DFT results

Ga2AlPAs2 (Pm)
functional: PBEsol
hole conductivity effective mass (directional harmonic mean): 0.157 mₑ